Calculated properties

Crystal	System	Functional	Shortest bond length Hf-O [Å]	Longest bond length Hf-O [Å]	Bond length Hf-N (to the adsorbate) [Å]
hydroxylated monoclinic HfO₂(1̄11) surface (2.3 terminal OH/nm², 2.3 bridging OH/nm²)	surface Hf atom (bonded to 6 O, and to N of the adsorbate; 1.5 Å below the adsorbate-free surface's top heavy atom) beside intact adsorbed SiMe3(NHSiMe3), 0.76 nm⁻² coverage	r²SCAN+rVV10	2.06	2.20	2.46